1. ZnSnP2 [P-4m2], -1% biaxial strain in the (001) plane: PBEsol volume per atom 22.0 A^3/atom
2. ZrIrIn₅ [No. 123]: r2SCAN near-Fermi-level density of states (DOS, window half-width ≈ 0.2 eV) 0.412 states/eV per atom
3. HfSnPtSe6 [R3], at 3 GPa: rVV10 (remark: without LO-TO splitting) highest-frequency Γ mode without LO–TO splitting 212 cm^-1
4. HfSSe [No. 62]: DD-RSH-CAM computed minimum direct band gap 1.548 eV
5. CrZnAl₂ [No. 119]: PET-OMat-S (machine-learned potential) frequency of the lowest Γ-point optical mode (negative values denote imaginary frequencies) 175.3 cm^-1
6. ZrSn2Se6 [C2/m]: r2SCAN+D3(BJ) bulk elastic modulus 31 GPa
7. CuPS [No. 31]: PBEsol near-Fermi-level density of states (DOS, window half-width ≈ 0.2 eV) 0.359 states/eV per atom
8. BSe (boron monoselenide) [No. 42]: rev-vdW-DF2 heat of formation -0.14 eV/atom
9. RbO2Cl [Cmcm], -1% biaxial strain in the (001) plane: r2SCAN+D4 total energy per atom referenced to zero strain 0.565 meV atom⁻¹, half-trace of the in-plane stress tensor (compression negative) -0.464 GPa
10. AgAsN₂ [No. 122]: r2SCAN volume per atom 12.8 A^3/atom
11. Sc₃Ir₂Zn [No. 123]: PET-OMAD-S (machine-learned potential) Voigt–Reuss–Hill shear modulus 58.25 GPa, VRH-averaged elastic modulus E 151.1 GPa, second-order elastic constant C11 172.0 GPa, second-order elastic constant C12 112.6 GPa, second-order elastic constant C13 93.69 GPa, second-order elastic constant C33 172.8 GPa
12. C40 tantalum disilicide: r2SCAN frequency of the lowest Γ-point optical mode (negative values denote imaginary frequencies) 110.4 cm^-1